DFT results

At the DFT (PBE) level, Ge on the Al site in CdInAlO4 [R3m] (1 of 4 replaced) shows a substitution energy of 4.0 eV.
According to DFT (r2SCAN), Al on the Ni site (10-fold site) in PtNi3Ge2Si2 [Amm2] (1 of 12 replaced) (remark: doubtful: it includes the strain energy of another functional's geometry) has a substitution energy of 1.8 eV.
At the DFT (LDA) level, Fe on the Cu site in CuTi2S4 [I41/amd] (1 of 4 replaced) (remark: doubtful: it includes the strain energy of another functional's geometry) shows a substitution energy of 0.7 eV.
At the MACE-MPA-0+D3(BJ) (machine-learned potential) level, P substituting for Se in SnWS3Se [P3m1] (1 in 4) shows a substitution energy of 0.8 eV.
According to DFT (r2SCAN), Co on the Pd site in full-Heusler LiPd2Ge (1 of 16 replaced) has a substitution energy of 0.8 eV.
At the DFT (LDA) level, As on the Sb site (7-fold site) in Mo3Sb7 [Im-3m] (1 of 28 replaced) shows a substitution energy of -0.2 eV.
At the DFT (PBEsol) level, Ga on the Zn site (10-fold site) in Lu2Zn17 [R-3m] (1 of 34 replaced) shows a substitution energy of 0.2 eV.
At the PET-OMat-S (machine-learned potential) level, Ni on the Cu site in C15 MgCu2 (1 of 16 replaced) shows a substitution energy of -0.1 eV.
According to DFT (LDA), Cl on the S site in defect chalcopyrite ZnGa2S4 (1 of 20 replaced) (remark: doubtful: it includes the strain energy of another functional's geometry) has a substitution energy of 1.3 eV.
At the DFT (PBEsol) level, Ga on the Ir site in rutile IrO2 (1 of 8 replaced) shows a substitution energy of -2.6 eV.
According to PET-OMat-S+D3(BJ) (machine-learned potential), S substituting for Se in 2H-WSe2 [P63/mmc] (1 in 16) has a substitution energy of -0.6 eV.
According to DFT (PBEsol), Sr on the La site in alpha-ThSi2-type LaSi2 (1 of 10 replaced) has a substitution energy of 0.9 eV.
According to MACE-MPA-0 (machine-learned potential), O on the C site (next to 4 Hf and 2 Ta) in HfTa2C3 [I4/mmm] (1 of 15 replaced) has a substitution energy of -2.8 eV.
According to SevenNet-l3i5 (machine-learned potential), Sr on the Ba site in C15 Laves phase BaRh2 (1 of 8 replaced) has a substitution energy of -0.3 eV.
At the RPBE level, Al on the Ge site in Ti2GeSi3 [C2221] (1 of 4 replaced) (remark: doubtful: it includes the strain energy of another functional's geometry) shows a substitution energy of -0.1 eV.
According to PET-OMAD-S (machine-learned potential), B on the Si site (site 3 of 6) in SiGe [P1] (1 of 12 replaced) has a substitution energy of 0.5 eV.